Computed values

Q: What does r2SCAN + SOC give for Cs2I6Pd [Fm-3m, no. 225] (remark: The undoped crystal's own electrons and holes change the coefficient by 10 μV/K or more up to 10²⁰ per cm³ at 300 K, up to 10²⁰ at 600 K and up to 10²¹ at 900 K, and the second set's often at heavier doping and lower temperature too. Those values, of which some even have their sign reversed, hang on the gap, and on giving electrons and holes the same relaxation time. r2SCAN usually makes a gap too narrow. HSE06 gives these bands a gap of 0.40 eV)?
A: The thermoelectric power of the undoped crystal at 300 K with density-of-states scattering is -150 μV/K, the thermoelectric power of the undoped crystal at 600 K with density-of-states scattering is -125 μV/K and the thermoelectric power of the undoped crystal at 900 K with density-of-states scattering is -103 μV/K.

Q: What does r2SCAN + SOC give for In2SeSn [I-42d, no. 122] (remark: The undoped crystal's own electrons and holes change the coefficient by 10 μV/K or more up to 10¹⁹ per cm³ at 300 K, up to 10²⁰ at 600 K and up to 10²⁰ at 900 K, and the second set's often at heavier doping and lower temperature too. Those values, of which some even have their sign reversed, hang on the gap, and on giving electrons and holes the same relaxation time. r2SCAN can close a real gap)?
A: The thermoelectric power of the undoped crystal at 300 K with density-of-states scattering is -47 μV/K, the thermoelectric power of the undoped crystal at 600 K with density-of-states scattering is -28 μV/K and the thermoelectric power of the undoped crystal at 900 K with density-of-states scattering is -21 μV/K.

Task: estimate the r2SCAN + SOC result for F6PdSr2 [Cmce, no. 64] (remark: The holes are so heavy that they may hop rather than move in bands, which the calculation assumes).
Answer: thermoelectric power of the undoped crystal at 900 K with density-of-states scattering -430 μV/K

Q: What does HSE06 + SOC give for Ba2SSe3Ti [Immm, no. 71]?
A: The thermoelectric power of the undoped crystal at 300 K with density-of-states scattering is -410 μV/K, the thermoelectric power of the undoped crystal at 600 K with density-of-states scattering is -338 μV/K and the thermoelectric power of the undoped crystal at 900 K with density-of-states scattering is -257 μV/K.

Task: estimate the HSE06 + SOC result for Sr5Sb3F [I4/mcm].
Answer: thermoelectric power of the undoped crystal at 600 K with density-of-states scattering 605 μV/K and thermoelectric power of the undoped crystal at 900 K with density-of-states scattering 384 μV/K

Q: What does HSE06 + SOC give for BiO3Sr [C2/c, no. 15]?
A: The thermoelectric power of the undoped crystal at 900 K with density-of-states scattering is -693 μV/K.

Task: estimate the r2SCAN + SOC result for Ba2CaP2 [P2_1/c, no. 14].
Answer: thermoelectric power of the undoped crystal at 900 K with density-of-states scattering -948 μV/K

Q: What does r2SCAN + SOC give for MgSnSr [Pnma, no. 62] (remark: The undoped crystal's own electrons and holes change the coefficient by 10 μV/K or more up to 10¹⁹ per cm³ at 300 K, up to 10²⁰ at 600 K and up to 10²⁰ at 900 K, and the second set's often at heavier doping and lower temperature too. Those values, of which some even have their sign reversed, hang on the overlap, and on giving electrons and holes the same relaxation time. r2SCAN can close a real gap. HSE06 gives these bands no gap)?
A: The thermoelectric power of the undoped crystal at 300 K with density-of-states scattering is 39 μV/K, the thermoelectric power of the undoped crystal at 600 K with density-of-states scattering is 26 μV/K and the thermoelectric power of the undoped crystal at 900 K with density-of-states scattering is 28 μV/K.

Q: What does HSE06 + SOC give for BiCuS4Sn [Imma, no. 74]?
A: The thermoelectric power of the undoped crystal at 300 K with density-of-states scattering is -489 μV/K, the thermoelectric power of the undoped crystal at 600 K with density-of-states scattering is -246 μV/K and the thermoelectric power of the undoped crystal at 900 K with density-of-states scattering is -167 μV/K.

Task: estimate the HSE06 + SOC result for Ag2HgSiTe4 [I-42m, no. 121].
Answer: thermoelectric power of the undoped crystal at 300 K with density-of-states scattering -805 μV/K, thermoelectric power of the undoped crystal at 600 K with density-of-states scattering -404 μV/K and thermoelectric power of the undoped crystal at 900 K with density-of-states scattering -270 μV/K

Task: estimate the r2SCAN + SOC result for OsSbTe [P2_1/c, no. 14] (remark: The undoped crystal's own electrons and holes change the coefficient by 10 μV/K or more up to 10¹⁹ per cm³ at 900 K, and the second set's often at heavier doping and lower temperature too. Those values hang on the gap, and on giving electrons and holes the same relaxation time. r2SCAN usually makes a gap too narrow. HSE06 gives these bands a gap of 1.34 eV).
Answer: thermoelectric power of the undoped crystal at 600 K with density-of-states scattering -340 μV/K and thermoelectric power of the undoped crystal at 900 K with density-of-states scattering -190 μV/K

Q: What does r2SCAN + SOC give for BaSr5Te6 [C2/m, no. 12]?
A: The thermoelectric power of the undoped crystal at 900 K with density-of-states scattering is -275 μV/K.